CaZnO2 (space group Pmmn) | MACE-MPA-0 (machine-learned potential) | formation energy: -2.24 eV per atom